When a Sn monomer on Mo(211) is calculated with r2SCAN+rVV10 (remark: this method missed its lab check on metal adatoms; the slab's magnetism may be an artefact), the atomic adsorption energy with respect to the isolated atom (negative means binding) is -5.304 eV. When the vapor-phase conversion of RhF6 to Rh(N(CH3)2)F5 by ligand exchange with SiH3N(CH3)2 (byproduct SiH3F) is calculated with PBE0-D3(BJ)//ωB97X-D3(BJ) (remark: not checked against measurements; spin-contaminated), the ΔH of reaction at 298 K is -342.7 kJ mol⁻¹. When an O atom (bonded to 1 In and 2 Ga; 2.94 Å from the defect) at an O vacancy (charge 0; the missing O was bonded to 2 Ga and 1 Zn; nearest metals Ga at 1.6 Å, Zn at 1.7 Å, Ga at 2.2 Å, Ga at 2.6 Å and In at 3.3 Å) in amorphous 1:4:1 indium-gallium-zinc oxide is calculated with r2SCAN meta-GGA (remark: such values missed their lab check; a learned potential made the glass), the ¹⁷O QCC (C_Q) is 6.07 MHz and the asymmetry parameter η of the electric field gradient tensor is 0.31. We ran dielectric-dependent r2SCAN hybrid on r2SCAN geometries on K interstitial at the perfect screw dislocation in silicon in Fd-3m, No. 227 (Burgers vector 1/2⟨110⟩, line along ⟨110⟩, core structure: glide set, reconstructed with a double period, one defect per 15.4 Å of line) (remark: the same calculation in r2SCAN missed its lab check; the core shifts or is rebuilt, so it depends on the defects' spacing) and found that its defect–dislocation interaction energy at defect charge q = +1, with attraction counted as positive is 5.02 eV. When S on O's site next to Ta on Hf's site in monoclinic HfO2 in P21/c (charge 0, spin 1/2, on the O site with 3 Hf at a mean 2.08 Å, about C1 symmetry) is calculated with DD-PBE0 on HSE06 geometries, the total hafnium spin population is 0.08 electrons, the total oxygen spin population is 0.23 electrons, the total sulfur spin population is 0.03 electrons and the total tantalum spin population is 0.66 electrons. When antipolar o-Hf0.5Zr0.5O2 (Pbca) with Ti substituted at 12.5% of the cation sites (film constrained in plane to the (111) net of the polar phase, biaxially strained by 0%, own lowest-energy orientation, alloy modeled by one Hf14Zr14Ti4O64 SQS) is calculated with DFT-LDA (remark: not checked against measurements), the ΔE relative to the polar Pca2_1 film is -12.2 meV per formula unit. When a Hf dopant on an Al site next to a Hf dopant on an Al site in theta-alumina (most stable geometry for each charge state) is calculated with HSE06 hybrid DFT (remark: the pair may not be bound; its two charges lie on unlike sites or axes; not checked against measurements), the ε(1+/2+) − Ev is 4.74 eV, the pressure derivative of the (+2/+1) level position above the valence-band maximum is 3 meV/GPa and the pressure derivative of the (+2/+1) level depth below the conduction-band minimum is 43 meV/GPa. When crystalline germanium (Fd-3m) doped to 1.4×10²¹ cm⁻³ with substitutional oxygen (3.12 atomic percent) (periodic array of neutral dopants, at the undoped r2SCAN lattice, site symmetry mm2, no spin-orbit coupling, conduction band edge taken at L) is calculated with TASK on r2SCAN geometries (remark: not checked against measurements; the host is distorted throughout the cell; another form is close in energy, and other methods may prefer it; its carriers are neither clearly free nor bound), the conduction band energy at the Γ point with respect to the CBM in the pristine host is -0.077 eV and the CBM-referenced energy of the pristine host's conduction valley at 0.81 of the Γ→X path is 0.439 eV. We ran ωB97X-D3(BJ) on the product complex of the gas-phase protonolysis PtF6 + (CH3)2NNH2 → Pt(CH3N(CH3)NH)F5 + HF (2S+1 = 3) and found that its r_Pt–F (bond cleaved in the reaction) is 3.69 Å, its Mayer bond order for the platinum–fluorine bond that undergoes cleavage in the reaction is 0.02, its r_H–N (bond cleaved in the reaction) is 2.77 Å, its Mayer bond order for the hydrogen–nitrogen bond that undergoes cleavage in the reaction is 0.00, its r(Pt–N) for the bond made in the reaction is 2.03 Å and its Mayer bond order (MBO) of the Pt–N bond created during the reaction is 0.69. When substitutional defect Pb_Ga in an unsupported GaS sheet one monolayer thick is calculated with HSE06 hybrid DFT (remark: such values missed their lab check), the ε(0/1+) − Ev is 1.73 eV, the Ec − ε(0/1+) is 1.51 eV, the position of the +1/0 defect transition level relative to E_vac is -5.05 eV, the ε(1-/0) − Ev is 2.25 eV, the Ec − ε(1-/0) is 0.99 eV and the position of the 0/-1 defect transition level relative to E_vac is -4.53 eV. When a Ga dopant on a Mg site in Mg3CdTe4 in P-43m, No. 215 (ordered phase of the alloy) is calculated with DD-RSH-CAM (remark: a charge may not be stable; this method missed its lab check on levels), the no-phonon line energy for hole trapping by the defect in charge state 0 is 2.53 eV, the dFC (hole capture, initial charge state 0) is 0.51 eV, the average phonon energy for hole capture in charge state 0 is 18 meV, the lower bound on the Huang–Rhys factor S for hole capture in charge state 0 is 28.8, the classical nonradiative hole-trapping barrier (defect charge 0 before capture) is 1.99 eV and the PL band maximum ħω_max for radiative capture of a VBM hole in charge state 0 is 2.02 eV. When the reaction of TaHI4 with H2 to form TaH2I3 and HI in the gas phase is calculated with ωB97X-D3(BJ), the length of the reacting Ta–I bond in the first reactant is 2.59 Å, the BO_Mayer(Ta–I) of the reacting bond in reactant 1 is 1.26, the Hirshfeld stockholder charge of the first reactant's tantalum atom is 0.34 e, the reacting H–H bond distance in reactant 2 is 0.76 Å and the Mayer bond order of the reacting H–H bond in the second reactant is 1.00. We ran r2SCAN+rVV10 on α-PbO2-type TiO2 with 1 In for Ti and 1 Cl for O in 16 formula units (lowest arrangement found, stress-free, space group P1) (remark: not checked against measurements; the α-PbO2-type cell's phonons weren't tested) and found that its shortest cell length is 4.598 Å, its second-longest unit-cell edge is 4.941 Å, its longest unit-cell edge is 5.577 Å, its volume per formula unit is 31.66 Å³ and its maximum deviation of the atoms from their ideal crystallographic positions is 0.40 Å. When O at the Σ5(001) twist GB in fcc Ir (number of solute atoms per unit GB area = 1.35 nm⁻²) is calculated with r2SCAN meta-GGA (remark: this method missed its lab check), the segregation energy at the most favorable segregation site, referenced to the lowest-energy bulk Ir site (negative means segregation is favorable) is -1.39 eV. When the etch step (*O)2SiF2 + HCl(g) → (*O)SiClF2 + *OH (HCl breaking the Si-O back bond; once the site has reacted with 1 HF) on amorphous SiO2 with 4.1 F per nm² (at the Si that starts bonded to F at 1.56, F at 1.57, O at 1.60 and O at 1.60 Å, whose 1.60 Å bond breaks, 1.45 nm² cell) is calculated with r2SCAN+rVV10 (remark: this method missed its lab check on barriers; one patch of a glass that a learned potential made; one site of one small amorphous model; the surface is metastable, as it has a lower form), the intrinsic activation barrier (referenced to the adsorbed reactants) is 1.30 eV, the TS energy relative to isolated reactants is 1.04 eV, the back-reaction barrier is 0.90 eV and the effective barrier (largest energy rise from an earlier to a later state along the pathway) is 1.30 eV. We ran r2SCAN meta-GGA on off-center S on Ti's site in TiSi2 in Fddd (with a the shortest axis and c the longest) (remark: not checked against measurements; a lower pair with a displaced host atom isn't counted; only metastable, as the same atoms are lower as a pair) and found that its formation energy above that of the most favorable S site, at the Ti-rich extreme where the formation energy of a native defect falls to zero is 5.32 eV, its formation energy above that of the most favorable S site, at the Si-rich extreme where the formation energy of a native defect falls to zero is 0.00 eV and its formation energy relative to the most stable S site, at the midpoint of the chemical potential range is 2.57 eV. When HO2⁻ cleavage of the Si–N bond in Si(NH2)F2–NHSiH3 (Si3N4 cluster model) in aqueous solution, without O–O bond scission (plus 3 explicit H2O, etchant conc. 1 M, proceeding associatively) is calculated with r2SCAN-D4/SMD//B3LYP-D4 (remark: this method missed its lab check), the Gibbs free energy of the third intermediate (adduct) relative to the separated reactants at 25 °C is -48.3 kJ mol⁻¹, the ΔG‡ of TS4 (H transfer) measured from the separated reactants at 25 °C is -37.5 kJ mol⁻¹, the Gibbs free energy change from the separated reactants to the fourth intermediate (an adduct) at 25 °C is -45.2 kJ mol⁻¹, the relative free energy ΔG of the Si–N bond-breaking transition state TS5 at 25 °C (separated reactants taken as zero) is -18.8 kJ mol⁻¹ and the Gibbs free energy of the product complex relative to the separated reactants at 25 °C is -53.9 kJ mol⁻¹. We ran r2SCAN meta-GGA on an O vacancy near the amorphous SiO2/β-Ga2O3(-201) interface (0.4 Å into the amorphous SiO2 from interface 1, total charge 0, reaction: the O vacancy + H2 → 2 H on its cations) (remark: one path at one site in one model; not checked against measurements) and found that its Ea (forward) is 0.42 eV, its back-reaction barrier, Eb,rev is 2.96 eV and its reaction energy is -2.54 eV. We ran r2SCAN on HSE06 geometries on a Bi dopant on a Zr site in monoclinic zirconia in P21/c, No. 14 (charge 0, spin 1/2, about C1 symmetry, nucleus: O with 2 Zr at 2.05 to 2.14 Å and 1 Bi at 2.13 Å, 2.13 Å from the atom with the most spin) (remark: this charge is never the stable one; in a test radical the isotropic part was over 25% off the all-electron value) and found that its ¹⁷O isotropic hyperfine coupling constant is -47.2 MHz and its anisotropic ¹⁷O hyperfine coupling constant b (A∥ = a + 2b) is -17.4 MHz. When the reaction N-Zr(C5H5)(NMe2)2* + NH3 + NH3 → N-Zr(C5H5)(NH2)(NMe2)* + HNMe2 + NH3 (co-reactant's ligand exchange; following N-H* + ZrCp(NMe2)3 → N-Zr(C5H5)(NMe2)2* + HNMe2; the grafted Zr is bonded to one NH of the surface) on β-Si3N4(0001) with 6.0 NH2 and 6.0 NH per nm² (1.50 nm² cell) is calculated with r2SCAN+rVV10, the calculated energy gap of the reacted thin slab including surface states once any gaseous product has left is 3.47 eV. When a vanadium dopant on a Si site next to a C vacancy in 4H-silicon carbide (most stable geometry for each charge state) is calculated with r2SCAN meta-GGA (remark: not checked against measurements), the lowest principal value of the elastic dipole tensor for q = +1, EF = E_VBM (positive = expansive) is -6.2 eV, the intermediate principal value of the elastic dipole tensor (positive = expansive) for charge state +1, Fermi level at the VBM is 3.0 eV and the largest principal elastic dipole component, q = +1, Fermi level referenced to and set at the VBM (positive sign for lattice dilation) is 3.0 eV. We ran RPBE on rescaled rev-vdW-DF2 geometries on the Nb_Co defect 2.1 Å beneath the Al/Co-terminated (110) surface of CoAl (remark: the same calculation in rev-vdW-DF2 missed its lab check on pure metals; run without spin, though it may be magnetic) and found that its Nb_Co defect formation energy (μ_Nb from solid Nb, μ_Co from ferromagnetic bulk Co) is 1.24 eV and its segregation energy relative to the equivalent site 4.1 Å below the surface (negative if this site is favored) is -1.28 eV. We ran HSE06 hybrid DFT on O on As's site next to Si on Ga's site in zinc-blende GaAs in F-43m (charge +1, spin 1/2, about C1 symmetry, nucleus: As with 4 Ga at 2.44 to 2.45 Å, 2.45 Å from the atom with the most spin) (remark: this charge is never the stable one; the isotropic part lacks core polarization; in a test radical the isotropic part was over 25% off the all-electron value) and found that its ⁷⁵As isotropic hyperfine coupling constant a_iso is 90.8 MHz and its axial component T of the As-75 hyperfine tensor (A∥ = a_iso + 2T) is 20.8 MHz. We ran harmonic transition-state theory on optB88-vdW//rev-vdW-DF2 on the reaction (CH3)3CNH2* → CH3C(CH2)(CH3)NH2* + H* on Ru(0001) precovered with 1.3 hfac per nm² (1.59 nm² cell, hfac: hexafluoroacetylacetonate) (remark: the same calculation in rev-vdW-DF2 missed its lab check on clean surfaces' barriers; any barrier to entering the layer is left out; may be too fast, as any rise to the separated fragments isn't counted) and found that its log10 of the reactive sticking coefficient at 300 °C, neglecting site blocking by the layer is 0.0. When the elementary step Rh(CH2CHCH2)(CO)2* → Rh(CH2CHCH)(CO)2* + H* on RhAl(110) (Al/Rh termination) precovered with 7.9 H nm⁻² (slab area 1.01 × 10⁻¹⁴ cm² per cell) is calculated with RPBE//rev-vdW-DF2, the activation energy from the adsorbed reactant is 2.01 eV, the transition-state energy relative to the gas-phase reactant is 1.38 eV and the transition-state destabilisation relative to the clean surface, both energies referenced to the gas (positive = less stable) is 1.51 eV. We ran HSE06 hybrid DFT on interstitial O atom in the vicinity of the a-Al2O3/a-SiO2 interface (5.5 Å from interface 1 in a-SiO2, bonded to 2 Si for q = +1 and to 2 Si for q = -2) (remark: one site in one model; the defect moves or rebonds away from this site; its depth differs with its charge; this method missed its lab check) and found that its isotropic 17O hyperfine splitting constant of the atom bearing the most spin density, in the -1 charge state is -69.6 MHz. We ran r2SCAN meta-GGA on InAs in F-43m (in biaxial tension in (111), equal strains in the plane, free along its normal) and found that its strain energy at 0.8% biaxial strain is 1.4 meV/atom, its strain energy at 2% biaxial strain is 8.3 meV/atom, its strain energy at 4% biaxial strain is 31.9 meV/atom, its strain energy at 6% biaxial strain is 68.5 meV/atom, its strain energy at 8% biaxial strain is 116.1 meV/atom and its strain energy at 10% biaxial strain is 172.5 meV/atom. When the elementary step Si3H8* → SiH3SiH2SiH2* + H* on the Si-precovered (7.6 per nm²) Si-terminated IrSi(011) surface, axes b < a < c (slab area 1.57 × 10⁻¹⁴ cm² per cell) is calculated with harmonic transition-state theory on RPBE//rev-vdW-DF2 (remark: the reactant is unbound in this method, so this means little), the log10 of the forward rate coefficient in s⁻¹ at 200 °C is 8.2, the log10 of the forward rate coefficient in s⁻¹ at 300 °C is 8.9 and the log10 of the forward rate coefficient in s⁻¹ at 400 °C is 9.3. When a Zr atom (in C8H26N4Zr; bonded to 4 N, and to 2 O of the surface) of reacted Zr(NMe2)4 (turned into C8H26N4Zr (with H2 from the slab, on O)) on hydroxylated (001) face of anatase-phase TiO2 bearing 4.7 terminal OH groups per square nanometer (surface coverage 0.78 nm⁻²) is calculated with PBEsol ΔSCF on r2SCAN+rVV10 geometries (remark: not checked against measurements; the real surface's full reconstruction is left out; other products may be lower; less sure for a transition metal in a compound), the Zr 3d5/2 chemical shift relative to Zr bonded to 4 N in gaseous Zr(N(CH3)2)4 is 1.27 eV. We ran r2SCAN+rVV10 on the reaction Ga-O + HBr → Ga-Br + H-O of one molecule with one Ga-O bond in Ga2O3 glass (before the molecule arrives at one representative 2.01 Å Ga–O bond, attacked Ga coordinated by 6 O, leaving O by 3 Ga at 107° and 131° to that bond) (remark: a learned potential made the glass) and found that its Bader charge on the attacked Ga atom is 2.02 e and its net Bader charge on the departing O is -1.30 e. We ran TASK on r2SCAN geometries on InN (space group P6_3mc) doped with 8.9×10²⁰ cm⁻³ of Te replacing 2.78% of the N atoms (periodic charge-neutral doping, pristine r2SCAN lattice constants, SOC not included) (remark: the same calculation in HSE06 missed its lab check) and found that its optical effective mass for E ∥ c (pure host, rigid bands, equal electron count) is 0.367 m_0 and its optical mass tensor component normal to c for undoped host bands rigidly filled to the same electron density is 0.403 m_0. We ran LAK on r2SCAN geometries on a Ga atom (bonded to 4 O; 3.57 Å from the defect) at interstitial H (charge -1; as H on metal; nearest metals Ga at 1.8 Å, In at 2.0 Å, In at 2.7 Å, Ga at 3.2 Å and In at 3.4 Å) in amorphous ternary oxide containing indium and gallium in a mole ratio of 1 to 2 (remark: such values missed their lab check; a learned potential made the glass; usually not the lowest form at this charge) and found that its ⁷¹Ga quadrupolar coupling constant C_Q is 16.2 MHz.